Crystal & System & Method & Remark & ⁷¹Ga quadrupolar coupling constant C_Q [MHz] \\
\hline
gallium zinc oxide (amorphous, 5 Ga per 1 Zn) & Ga atom (bonded to 4 O; 3.39 Å from the defect) at interstitial H (charge -1; as H on metal; nearest metals Ga at 1.5 Å, Ga at 2.7 Å, Ga at 2.8 Å, Ga at 3.2 Å and Zn at 3.4 Å) & LAK on r²SCAN geometries & such values missed their lab check; a learned potential made the glass; usually not the lowest form at this charge & 15.7 \\